Nb2Al3 (C2/m), (100) surface, 10.4 Å film / DFT-PBEsol / electronic density of states near the Fermi level (within about 0.2 eV) 0.526 states/eV per atom
TiW2NbSe8 (P-6m2), Sb substituting for W, 1 in 8 / DFT-HSE06 (remark: doubtful: the cells may differ in a second way, such as a distortion that only some of them made, so their differences needn't come from the stated change) / electronic density of states near the Fermi level (within about 0.4 eV) 0.296 states/eV per atom
Pt12VZn3 (P4/mmm) / DFT-PBEsol / electronic density of states near the Fermi level (within about 0.4 eV) 0.751 states/eV per atom
Ag2Au6Mn (C2/m) / DFT (LDA) / electronic density of states near the Fermi level (within about 0.2 eV) 0.307 states/eV per atom / spin polarization near the Fermi level -10.65 % / maximum spin magnetic moment on a single atom 4.127 μB
tetragonal F6InKRb2 / DFT-HSE06 / calculated widest band gap in the vicinity of the Fermi level 7.632 eV / calculated HOMO-LUMO gap 7.632 eV
SrPt5Sb (P-1) / DFT-PBEsol / electronic density of states near the Fermi level (within about 0.4 eV) 0.622 states/eV per atom
Cu2Se3Si (Imm2), As_Se center (next to 3 Cu and 1 Si), substitution level 1/15 / SOGGA / electronic density of states near the Fermi level (within about 0.4 eV) 0.206 states/eV per atom
ordered Hg0.4Zn0.6Te (R3m), (11-20) slab, slab thickness = 8.8 Å / DFT (LDA) / ionisation energy 5.4 eV
Au8Pt (I4/mmm) / DFT-r2SCAN / formation energy from the elements 0.0 eV/atom
Ir2Sc4Si, (0001) surface slab, ~15 Å thick, indexed on the ordered crystal's axes / DFT (LDA) / work function Φ 2.9 eV
InNOZn (Pca21), (100) slab, slab thickness = 14.7 Å / DFT-r2SCAN / electron affinity 4.9 eV
P4Se3TeY8 (Imm2) / PET-MAD-S 1.6 (machine-learned potential) / formation energy from the elements -2.0 eV/atom
CdI4V, Va_Cd⁰ center in a sheet, supercell size: 36 atoms, reference: pure elements / DFT-r2SCAN / defect formation enthalpy ΔH_f 2.0 eV
Nb11PdSe16 (Pm) / GFN1-xTB (tight binding) / electronic density of states near the Fermi level (within about 0.4 eV) 1.103 states/eV per atom
Ba3O9W2 (R-3c), Re_W center, substitution level 1/4 / DFT-r2SCAN (remark: doubtful: differences from other cells or methods may come from unequal k-meshes, smearings or other settings) / maximum spin magnetic moment on a single atom 0.421 μB
Ge3O4Zn (Pm) / DFT-HSE06 / calculated band gap 1.9 eV